Simulation summary

- K2LiCrH6 in P-3m1: MACE-MPA-0 (machine-learned potential) (remark: without LO-TO splitting) highest Γ-point phonon frequency 1449 1/cm
- TiNb4 in I4/m: PBEsol (remark: without LO-TO splitting) highest Γ-point phonon frequency 189 1/cm
- CdScAlS2Te2 in C2: PET-OMat-S (machine-learned potential) (remark: without LO-TO splitting) highest Γ-point phonon frequency 402 1/cm
- Nb3Fe2Au in P4/mmm: PBEsol (remark: without LO-TO splitting) highest Γ-point phonon frequency 267 1/cm
- ordered RhIn0.2Al0.8 in P4/mmm: PET-OMAD-S (machine-learned potential) (remark: without LO-TO splitting) highest Γ-point phonon frequency 380 1/cm
- NaZnP in P-6m2: PET-MAD-S 1.6 (machine-learned potential) (remark: without LO-TO splitting) highest Γ-point phonon frequency 345 1/cm
- TiPt7 in I4/mmm: PET-OMat-S (machine-learned potential) (remark: without LO-TO splitting) highest Γ-point phonon frequency 210 1/cm
- RbTl2TaSe4 in I-42m: PET-OMat-S (machine-learned potential) (remark: without LO-TO splitting) highest Γ-point phonon frequency 264 1/cm
- TaCo2Al5 in I4/mmm: PET-OMat-S (machine-learned potential) (remark: without LO-TO splitting) highest Γ-point phonon frequency 383 1/cm
- RbGaBiH in P3m1: SG4 (remark: without LO-TO splitting) highest Γ-point phonon frequency 1529 1/cm
- La2V2Si3 in C2/m: PET-OMat-S (machine-learned potential) (remark: without LO-TO splitting) highest Γ-point phonon frequency 413 1/cm
- RbTlSc2Se4 in P-6m2: PBEsol (remark: without LO-TO splitting) highest Γ-point phonon frequency 287 1/cm